{"compound": "mercury antimonide (HgSb₂)", "space_group": "I4₁/amd", "system": "(110) face, slab thickness = 8.2 Å", "method": "r2SCAN", "mean distance to the closest neighbouring atom [angstrom]": 2.820, "distance between the top and bottom atomic planes of the slab [angstrom]": 7.910, "closest atom–atom distance [angstrom]": 2.816}
{"compound": "tin zirconium chloride (SnZrCl₆)", "space_group": "R3̄", "system": "Sb atom occupying a Sn lattice site (Sb(Sn)), sublattice concentration 1/4", "method": "HSE06", "theoretical widest gap in the density of states around EF [eV]": 2.461, "theoretical energy of the lowest unoccupied state relative to the highest occupied state [eV]": 0.000, "total spin magnetic moment of the cell [Bohr magnetons]": 1, "largest local spin magnetic moment μ_spin [Bohr magnetons]": 0.267}
{"compound": "BaAg2IrF8", "space_group": "P2/m", "system": "neutral Li interstitial, 36-atom cell", "method": "r2SCAN", "largest displacement of a host atom [angstrom]": 1.637}
{"compound": "Sc₄HfNi₅ intermetallic", "space_group": "P4/mmm", "system": "(110) face, slab thickness = 8.8 Å", "method": "HSE06", "theoretical energy band gap [eV]": 0.00}
{"compound": "MnFePt₂Ni₁₂ intermetallic", "space_group": "P4/mmm", "method": "PBEsol", "cell parameter a [angstrom]": 5.032, "lattice parameter c [angstrom]": 7.092}
{"compound": "Fe₅Co₃PdNi intermetallic", "space_group": "P4mm", "system": "(110) face, slab thickness = 3.8 Å", "method": "r2SCAN", "total magnetic moment per atom [μ_B/atom]": 2.22}
{"compound": "manganese chromium selenide (MnCr₂Se₄)", "space_group": "P1̄", "system": "neutral vacancy on the Mn sublattice (V(Mn)), supercell size: 28 atoms, reference: pure elements", "method": "r2SCAN", "remark": "doubtful: it includes the strain energy of another functional's geometry", "E_form [eV]": 1.52}
{"compound": "gold oxide (Au₃O₄)", "space_group": "P2₁/c", "system": "(010) face, slab thickness = 13.6 Å", "method": "LDA", "DOS near EF (about ±0.2 eV) [states/eV per atom]": 0.614}
{"compound": "Ni₂In₃ intermetallic", "space_group": "P3̄m1", "system": "Sc atom occupying a Ni lattice site (Sc(Ni)), 16.7% Sc-doped", "method": "HSE06", "DOS near EF (about ±0.4 eV) [states/eV per atom]": 0.310}
{"compound": "rhombohedral LaGaO₃", "space_group": "R3̄c", "system": "Ti atom occupying a Ga lattice site (Ti(Ga)), 25% Ti-doped", "method": "PBEsol+U", "total spin magnetic moment of the cell [Bohr magnetons]": 1, "largest local spin magnetic moment μ_spin [Bohr magnetons]": 0.874}
{"compound": "karrooite (MgTi2O5)", "space_group": "Cmcm", "system": "In substituting for Ti, 1 in 12", "method": "PBEsol", "total spin magnetic moment of the cell [Bohr magnetons]": 0.997, "largest local spin magnetic moment μ_spin [Bohr magnetons]": 0.311}
{"compound": "CoNi₂Al₂ intermetallic", "space_group": "R3̄m", "system": "(0001) face, slab thickness = 9.7 Å", "method": "HSE06", "theoretical energy band gap [eV]": 0.00}